Formula; Case; Functional; Remark; Result
clean Si(111)-2×2 with adatoms; band of the bend of SiH bonded to four Si (2 modes per cell) at the reacting site after the step Si2H6(g) → Si2H5* + H* (at an adatom and the nearest rest atom (bare Si and bare Si)), 1.5 nm² cell; PBEsol; the product may have lower forms; intensity-weighted mean harmonic frequency 539 1/cm
α-cristobalite SiO2(101) with 4.9 single silanols per nm²; "band of the Mo-O stretch of O bonded to Mo and Si (mixed with the Si-O stretch of O bonded to Mo and Si; one mode per cell) at the reacting site before the step O-MoCl4* + H2O → O-MoCl3(OH)* + HCl (earlier: MoCl5 binds at O-H and loses Cl as HCl), 1.6 nm² cell"; r²SCAN+rVV10; such values missed their lab check in r2SCAN+rVV10; vibrational frequency in the harmonic approximation 958 1/cm